Simulation summary

crystal, space group, functional, result, measured
DyTlPo2, R-3m, r²SCAN+rVV10 shifted to the HSE06 gap, zero-frequency electronic refractive index 3.30; ion-clamped dielectric constant 10.9; refractive index at 589 nm 4.31; birefringence in the long-wavelength limit 0.053; Δn(589 nm) 0.055; photon energy hν at the 1 per micron onset of direct absorption 2.08 eV, -
K5Li2NdF10, Pnma, r²SCAN shifted to the HSE06 gap, zero-frequency electronic refractive index 1.43; ion-clamped dielectric constant 2.05; refractive index at 589 nm 1.44; birefringence in the long-wavelength limit 0.002; Δn(589 nm) 0.002; Abbe value 100, -
RbGaBr3, P21/c, r²SCAN+rVV10 shifted to the HSE06 gap, zero-frequency electronic refractive index 1.80; ion-clamped dielectric constant 3.23; refractive index at 589 nm 1.84; birefringence in the long-wavelength limit 0.016; Δn(589 nm) 0.014; Abbe value 24, -
Ba2V5O8(PO4)4, Cm, r²SCAN+U shifted to the HSE06 gap, zero-frequency electronic refractive index 1.93; ion-clamped dielectric constant 3.71; refractive index at 589 nm 1.95; birefringence in the long-wavelength limit 0.209; Δn(589 nm) 0.439; photon energy hν at the 1 per micron onset of direct absorption 1.71 eV, -
ThHSI, R3m, r²SCAN+rVV10 shifted to the HSE06 gap, zero-frequency electronic refractive index 2.39; ion-clamped dielectric constant 5.72; refractive index at 589 nm 2.50; birefringence in the long-wavelength limit 0.104; Δn(589 nm) 0.121; Abbe value 17, -
Sr6N3Br2F, P-3m1, r²SCAN shifted to the HSE06 gap, zero-frequency electronic refractive index 2.10; ion-clamped dielectric constant 4.41; refractive index at 589 nm 2.23; birefringence in the long-wavelength limit 0.028; Δn(589 nm) 0.024; Abbe value 9.1, -
Sr2LaFe3O9, P-3m1, r²SCAN+U shifted to the HSE06 gap, zero-frequency electronic refractive index 3.89; ion-clamped dielectric constant 15.2; refractive index at 589 nm 1.74; birefringence in the long-wavelength limit 1.086; Δn(589 nm) 0.055; photon energy hν at the 1 per micron onset of direct absorption 0.67 eV, -
KH2F3, C2/c, r²SCAN shifted to the HSE06 gap, zero-frequency electronic refractive index 1.35; ion-clamped dielectric constant 1.82; refractive index at 589 nm 1.35; birefringence in the long-wavelength limit 0.053; Δn(589 nm) 0.054; Abbe value 130, "KH2F3 (phase not stated): refractive index 1.315 (at 589 nm, greatest principal value)"